Simulation summary

With r²SCAN with HSE06's shift, we obtain for amorphous Si34Nb33Ta28Pb5 oxide (remark: a learned potential made the glass) a computed Tauc optical gap of 4.53 eV and a refractive index at a wavelength of 633 nm of 1.899.

Calculations on amorphous Hf80Y13Al7 oxide with r²SCAN with HSE06's shift (remark: a learned potential made the glass) yield a computed Tauc optical gap of 5.56 eV and a refractive index at a wavelength of 633 nm of 2.053.

With r²SCAN with HSE06's shift, we obtain for a-(La2O3)0.449(Al2O3)0.246(SrO)0.305 (remark: a learned potential made the glass) a computed Tauc optical gap of 5.22 eV and a refractive index at a wavelength of 633 nm of 1.928.

With r²SCAN with HSE06's shift, we obtain for a-(GeO2)0.59(ZrO2)0.34(BaO)0.07 (remark: a learned potential made the glass) a computed Tauc optical gap of 5.14 eV and a refractive index at a wavelength of 633 nm of 1.859.

With r²SCAN with HSE06's shift, we obtain for amorphous B53P26Si21 oxide (remark: a learned potential made the glass) a computed Tauc optical gap of 7.67 eV and a refractive index at a wavelength of 633 nm of 1.499.

With r²SCAN with HSE06's shift, we obtain for a-Si0.72Ca0.17Mg0.11O0.545N0.784 (remark: a learned potential made the glass) a computed Tauc optical gap of 4.86 eV and a refractive index at a wavelength of 633 nm of 1.845.

Calculations on a-As31Te5Se64 (at.%) with r²SCAN with HSE06's shift (remark: a learned potential made the glass; this method failed a lab check: Tauc gap, between like materials) yield a computed Tauc optical gap of 1.49 eV.

With r²SCAN with HSE06's shift, we obtain for a-(HfO2)0.39(ZrO2)0.39(TiO2)0.22 (remark: a learned potential made the glass) a computed Tauc optical gap of 4.42 eV and a refractive index at a wavelength of 633 nm of 2.210.